DFT results

| Formula | Space group | Method | Inverse range of the dielectric screening [Å⁻¹] |
|---|---|---|---|
| CsNaF2 | Pnma | a fit to the RPA's screening (on r2SCAN's bands) | 1.35 |
| monoclinic AsCd2P3Si2 | C2, monoclinic | a fit to the RPA's screening (on r2SCAN's bands) | 1.23 |
| triclinic NbRb3S3Te | P1, triclinic | a fit to the RPA's screening (on r2SCAN's bands) | 1.16 |